{"formula": "Bi2 O6 Zn1", "sg": "P-31m, No. 162", "case": "(11-20) surface plane, 10.9 Å film", "xc": "PBEsol", "ionization energy [eV]": 7.70}
{"formula": "Mg2Zn2S3Te", "sg": "Cm", "case": "(010) surface, 6.0 Å film", "xc": "r²SCAN", "ionization energy [eV]": 6.04}
{"formula": "Rh1 Sb1 Se4", "sg": "C2/m, No. 12", "case": "nanosheet, 3 layers", "xc": "N12", "ionization energy [eV]": 5.20}
{"formula": "F2 O1 Pt1", "case": "Cl_{F} (2-fold site) in a sheet, 1 in 16", "xc": "LDA", "remark": "doubtful", "ionization energy [eV]": 8.23}
{"formula": "Sr2GaNbO6", "sg": "I4/m", "case": "(100) surface, 11.1 Å film", "xc": "N12", "ionization energy [eV]": 5.67}
{"formula": "silicon carbide", "case": "P_{Si} in a sheet, 4.17% P", "xc": "WC", "ionization energy [eV]": 3.10}
{"formula": "Al1 Po2 Tl1", "sg": "I4/mcm, No. 140", "case": "(101) surface plane, 10.7 Å film", "xc": "r²SCAN", "ionization energy [eV]": 4.98}
{"formula": "lithium metasilicate", "sg": "Cmc21, No. 36", "case": "(110) surface plane, 4.7 Å film", "xc": "PBE0@PBE", "ionization energy [eV]": 7.31}